Simulation summary

At the DFT (r2SCAN) level, SrMgP<sub>2</sub>O<sub>7</sub> (space group P2<sub>1</sub>/c, No. 14) shows a distance to the next valence band of 0.00 eV.
At the r²SCAN+rVV10 level, Cs<sub>2</sub>CaCdBi<sub>2</sub> (space group P-4m2, No. 115) shows a distance to the next valence band of 0.00 eV.